{"formula": "a 2-atom Pd cluster on monolayer 1T-PtSe2", "xc": "r2SCAN+rVV10", "remark": "this method missed its lab check; reactions weren't searched for, so a lower one may exist", "energy of the surface-bond-breaking configuration relative to the lowest-energy intact configuration [eV]": -0.14}
{"formula": "Al 6-atom cluster supported on TiN(111) with a complete F layer occupying the next layer of N sites", "xc": "r2SCAN+rVV10", "remark": "an idealized termination; this method missed its lab check; reactions weren't searched for, so a lower one may exist", "energy of the surface-bond-breaking configuration relative to the lowest-energy intact configuration [eV]": -3.53}
{"formula": "a 2-atom Co cluster on monolayer MoTe2", "xc": "r2SCAN+rVV10", "remark": "this method missed its lab check; reactions weren't searched for, so a lower one may exist", "energy of the surface-bond-breaking configuration relative to the lowest-energy intact configuration [eV]": -1.67}
{"formula": "Nb cluster (n = 2) deposited on α-cristobalite SiO2(101) with 4.9 Q³ (single) silanols per nm²", "xc": "r2SCAN+rVV10", "remark": "this method missed its lab check; reactions weren't searched for, so a lower one may exist", "energy of the surface-bond-breaking configuration relative to the lowest-energy intact configuration [eV]": -2.04}
{"formula": "6-atom magnesium cluster on oxygen-covered Ru(0001) (1/4 monolayer, hcp hollows, 2×2)", "xc": "r2SCAN+rVV10", "remark": "the slab's magnetism may be an artefact; this method missed its lab check; reactions weren't searched for, so a lower one may exist", "energy of the surface-bond-breaking configuration relative to the lowest-energy intact configuration [eV]": -5.37}